First-principles data

Q: What does r2SCAN+rVV10 give for C8H20I4N2Pb (P21/c)?
A: The distance to the convex hull is 44 meV/atom, the atomization energy per atom is 3.93 eV atom⁻¹, the ρ_calc is 3.12 g/cm^3 and the formation energy with SOC is -0.291 eV atom⁻¹.

Task: estimate the r2SCAN result for ScHfCoCu (F-43m).
Answer: reflectance at a wavelength of 450 nm 39 %, reflectance at a wavelength of 550 nm 48 %, reflectance at a wavelength of 633 nm 54 % and reflectance at a wavelength of 650 nm 53 %

Task: estimate the r2SCAN result for KAc(SO₄)₂ (P-1).
Answer: hole mass 7° off the bc-plane normal 5.8 mₑ and hole effective mass along a direction 15° from [01−1] 20 mₑ

Q: What does r2SCAN give for Cu3VTe2Se2 (Cmm2)?
A: The elastic tensor component C44 is 20.6 GPa, the elastic tensor component C55 is 19.5 GPa and the elastic tensor component C66 is 24.1 GPa.